Simulation summary

Within r2SCAN+rVV10, single Sc atom on free-standing monolayer 1H-WSe2 with a V_WSe6 vacancy complex (one W and its six Se neighbours missing) (as-landed position, N_sheet = 74 with PBC) is found to have an E_HOMO − E_vac (atom side) of -5.04 eV and an absolute LUMO level on the vacuum scale, atom side of -4.69 eV.
one Cr atom on free-standing pristine monolayer MoS2 in the 1H phase, under 2% biaxial tension (as-landed position, N_sheet = 81 with PBC) was studied in HSE06+rVV10 on r2SCAN+rVV10 geometries (remark: the spin state depends on the k-mesh), where its E_HOMO − E_vac (atom side) equals -4.55 eV and its absolute LUMO level on the vacuum scale, atom side equals -4.21 eV.
Within r2SCAN+rVV10, single Nb atom on freestanding h-BN monolayer with a 21.8° tilt grain boundary of pentagon-heptagon (5-7) pairs containing N-N bonds (adsorbed state reached from the upper face, periodic substrate layer of 96 atoms) (remark: the cell has a second, opposite boundary) is found to have an E_HOMO − E_vac (atom side) of -3.58 eV and an absolute LUMO level on the vacuum scale, atom side of -2.19 eV.